MoF6 adsorption on clean Ia-3 In2O3(111), coverage 0.56 per nm², intact by r2SCAN+rVV10 (remark: partly dissociated, with a bond stretched by over 18%; at best metastable, as a reacted form is lower in r2SCAN+rVV10; a bond of the surface opens) => shortest F_ads–In_surf bond distance 2.12 Å, shortest Mo_ads–O_surf bond distance 1.82 Å, largest Δr(Mo–F) upon adsorption 0.349 Å